HfO2 in Pca21, C on O's site, charge +1, spin 1/2, on the O site with 4 Hf at a mean 2.18 Å, about C1 symmetry, nucleus: O with 4 Hf at 2.14 to 2.22 Å, 2.78 Å from the atom with the most spin by HSE06 (remark: the electron may be partly the host's own) -> ¹⁷O isotropic hyperfine coupling constant -8.04 MHz, axial component of the ¹⁷O hyperfine tensor, (A∥ − A_iso)/2 -2.84 MHz, ¹⁷O quadrupole coupling constant -1.23 MHz, ηQ 0.70, ∫(ρ↑ − ρ↓) dV over the atom's Voronoi cell 0.018 electrons, s-projected spin magnetization within the atom's PAW sphere 0.001 electrons
alpha-quartz silica, hydrogen interstitial adjacent to a vacancy on the silicon sublattice (H_i–V_Si), charge +1, spin 1, about C1 symmetry, nucleus: O with 1 O at 1.21 Å, part of the defect, 1.21 Å from the atom with the most spin by PBEsol on HSE06 geometries -> ¹⁷O isotropic hyperfine coupling constant -10.8 MHz, axial component of the ¹⁷O hyperfine tensor, (A∥ − A_iso)/2 42.7 MHz, ¹⁷O quadrupole coupling constant -8.50 MHz, ∫(ρ↑ − ρ↓) dV over the atom's Voronoi cell 0.954 electrons